PET-OMAD-S (machine-learned potential) run on AlInCO [P3m1], (0001) plane strained biaxially by +2.4%, remaining dimensions unchanged finished: energy relative to the unstrained cell = 13.95 meV/atom, mean in-plane stress, positive in tension = 6.422 GPa
rigid-ion Morse (force field) run on Zn2SiO4 [I-42d], -2% biaxial strain in the (001) plane finished: energy relative to the unstrained cell = 2.509 meV/atom, mean in-plane stress, positive in tension = -1.649 GPa
PBEsol run on ordered InAs0.5Sb0.5 [R3m], +2% axial strain along [1-100] at fixed cross-section finished: energy relative to the unstrained cell = 2.897 meV/atom, uniaxial stress, positive in tension = 1.514 GPa
MEAM (force field) run on Ni5CoFe6 [P4/mmm], (001) plane strained biaxially by +3%, remaining dimensions unchanged finished: energy relative to the unstrained cell = 24.25 meV/atom, mean in-plane stress, positive in tension = 10.35 GPa
CHGNet 0.3.0 (machine-learned potential) run on NiAs-type NbS [P63/mmc], (0001) in-plane biaxial strain of +2% finished: energy relative to the unstrained cell = 5.550 meV/atom, mean in-plane stress, positive in tension = 2.281 GPa
MACE-MPA-0 (machine-learned potential) run on ordered Sn0.3Ge0.4Si0.3 [Cm], (001) in-plane biaxial strain of -3% finished: energy relative to the unstrained cell = 12.73 meV/atom, mean in-plane stress, positive in tension = -2.717 GPa
LDA run on TiMoAl6 [P4/mmm], -1% uniaxial strain along [001] (remark: doubtful: it includes the strain energy of another functional's geometry) finished: energy relative to the unstrained cell = -2.313 meV/atom
Stillinger-Weber (force field) run on ZnHg2Te3 [Imm2], (010) in-plane biaxial strain of +1.5% finished: energy relative to the unstrained cell = 3.094 meV/atom, mean in-plane stress, positive in tension = 1.031 GPa
MACE-MPA-0 (machine-learned potential) run on SnSi5C6 [P3m1], -3% uniaxial strain along [1-100], other dimensions held finished: energy relative to the unstrained cell = 12.92 meV/atom, uniaxial stress, positive in tension = -12.21 GPa
PET-OMAD-S (machine-learned potential) run on ordered Mg0.5Zn0.5O [P3m1], (0001) in-plane biaxial strain of +1.2% finished: energy relative to the unstrained cell = 2.038 meV/atom, mean in-plane stress, positive in tension = 2.254 GPa
PET-OMat-S (machine-learned potential) run on Ni3PdRu4Si4 [Pm], under uniaxial strain of -1% in the [010] direction finished: energy relative to the unstrained cell = 0.863 meV/atom, uniaxial stress, positive in tension = -2.158 GPa
PBEsol run on InBiSb2Te6, atomically thin sheet, in-plane strain: -1.2%, biaxial finished: energy relative to the unstrained cell = 2.481 meV/atom, mean in-plane stress, positive in tension = -0.927 N/m
GFN1-xTB (tight binding) run on ordered Ge0.25Si0.75 [P3m1], under uniaxial strain of -1.6% in the [0001] direction finished: energy relative to the unstrained cell = 2.666 meV/atom, uniaxial stress, positive in tension = -2.375 GPa
PBE run on K3CO3F [R-3c], (10-10) in-plane biaxial strain of +2% finished: energy relative to the unstrained cell = 1.645 meV/atom, mean in-plane stress, positive in tension = 0.818 GPa
PET-MAD-S 1.6 (machine-learned potential) run on AlAg [Pmmn], (010) plane strained biaxially by +2.4%, remaining dimensions unchanged finished: energy relative to the unstrained cell = 11.54 meV/atom, mean in-plane stress, positive in tension = 4.429 GPa
PBE+D3(BJ) run on Sb2SSeI2 [P21/m], under uniaxial strain of -2.4% in the [001] direction finished: energy relative to the unstrained cell = 1.452 meV/atom, uniaxial stress, positive in tension = -0.653 GPa